According to PBE+U, FeAlRh2O6 (space group P-6m2) has a calculated least direct gap of 0.64 eV.
According to DFT (r2SCAN), Na$_{2}$FeO$_{3}$ (space group Cc, #9) has a formation energy of -1.64 eV/atom.
According to DFT (r2SCAN), NbBi2 (space group C2/m) has a density of 11.11 g/cm³, a cohesive energy of 3.63 eV/atom and a states at Fermi level of 0.18 per eV per atom.
According to r2SCAN+U, CuNi(TeO3)2 (space group P21/c) has a density of 6.58 g/cm³.